DFT results

W2Se3Te [P2/m], sheet, 2 layers by rVV10 => cleavage energy 0.48 J/m2